Simulation summary

1. La27RhPt17 (101) in P1: r2SCAN γ_surf 0.82 J/m2
2. NiAsO3 (10-1) in P1: r²SCAN+U (remark: may be polar) γ_surf 0.88 J/m2